Calculated properties

HgZn5Ni8Ge2 (#65) by DFT-r2SCAN → average DOS within approximately ±0.4 eV of the Fermi level 0.477 states/eV per atom
Nb2B3 (#63), point defect Zr_Nb (7-fold site), 25% Zr-doped by DFT-HSE06 → average DOS within approximately ±0.4 eV of the Fermi level 0.224 states/eV per atom
Pd9Nb2Sb (#123) by DFT-PBEsol → average DOS within approximately ±0.4 eV of the Fermi level 0.717 states/eV per atom
IrZr6Te2 (#157) by r²SCAN+SOC → average DOS within approximately ±0.4 eV of the Fermi level 0.631 states/eV per atom
AlGaIr4Fe2 (#123) by DFT-PBEsol → average DOS within approximately ±0.4 eV of the Fermi level 0.774 states/eV per atom, spin polarisation in the vicinity of the Fermi level -64.34 %, maximum atom-resolved spin moment 3.147 μ_B
AlTi2 (#194), point defect V_Ti^{0} (14-fold site), supercell size: 36 atoms by DFT-HSE06 → average DOS within approximately ±0.4 eV of the Fermi level 0.649 states/eV per atom
Sn4Ir4Ca3 (#121) by DFT-r2SCAN → average DOS within approximately ±0.4 eV of the Fermi level 0.446 states/eV per atom
NiPd4La2Sb3 (#115) by DFT-HSE06 → average DOS within approximately ±0.4 eV of the Fermi level 0.456 states/eV per atom